GGA-PBEsol run on ZrSiC2 (No. 156) finished: C33 = 226.0 GPa, C44 = 32.50 GPa, Poisson's ratio (Voigt–Reuss–Hill average) = 0.357, longitudinal sound velocity v_l (polycrystalline) = 7.200 km/s, aggregate shear-wave velocity V_S = 3.396 km/s, Debye temperature (elastic) = 481.7 K
DFT-LDA run on RbNaMg2As2 (No. 99) finished: direction-averaged hole mass m_h (harmonic mean) = 0.567 m0
r²SCAN run on ScAl3N4 (Amm2), at 2 GPa finished: a-axis lattice constant = 3.162 Å, b = 6.368 Å, length of lattice vector c = 8.981 Å, ρ_calc = 3.341 g/cm3, mean nearest-neighbour (NN) spacing = 1.909 Å, shortest N nearest-neighbour distance = 1.865 Å
SevenNet-l3i5 (machine-learned potential) run on Ge2STe (No. 8), (100) plane strained biaxially by +1.5% (remark: doubtful: it relaxed to a cell whose proportions differ from the given one's by over 8%) finished: lowest zone-centre optic mode frequency (negative when imaginary) = 48.11 cm⁻¹
GGA-PBEsol run on PtRhAl2 (No. 119) (remark: without LO-TO splitting) finished: highest-frequency Γ mode without LO–TO splitting = 321 cm⁻¹
LDA (VWN) run on Ca3N2 (tricalcium dinitride) (No. 167) finished: calculated direct band gap = 0.985 eV; vs experimental value: Ca3N2 (α, anti-bixbyite, Ia-3): band gap = 1.55 eV
r²SCAN+D3(BJ)-ATM run on KNa2SbS2Se2 (Fmm2) finished: atomic volume = 26.3 Å^3/atom
RPA@r²SCAN run on SrSiF6 (strontium silicofluoride) (No. 225) finished: enthalpy of formation = -3.71 eV atom⁻¹